{"formula": "Ga on Al's site near the interface of Al2O3 on GaN(0001)", "case": "4.8 Å into the amorphous Al2O3 from interface 1, the Ga face, (0001), of GaN against Al2O3, at a site bonded to 4 O", "xc": "HSE06", "remark": "one site in one model", "total spin moment in charge state -2 [Bohr magnetons]": 0.00, "shortest bond distance from the Ga atom, to a neighbouring O, charge state -2 [Å]": 1.838, "IAO atomic charge of Ga for the defect in charge state -2 [e]": 0.65}
{"formula": "C on Si's site near the interface of nitrided SiO2 on the polar faces of 4H-SiC", "case": "3.9 Å into the 4H-SiC from interface 2, the C face, (000-1), of 4H-SiC against nitrided SiO2, at a site bonded to 4 C", "xc": "HSE06", "remark": "one site in one model", "total spin moment in charge state +1 [Bohr magnetons]": 1, "length of the shortest bond formed by the C atom, with C, in the +1 charge state [Å]": 1.515, "IAO atomic charge of C for the defect in charge state +1 [e]": 0.18, "largest atomic Hirshfeld spin population, on C, charge state +1 [Bohr magnetons]": 0.52}